Computed values

Tl₂H₂I₃Br (space group Fmm2); hybrid DFT (HSE06); calculated VBM–CBM gap 2.62 eV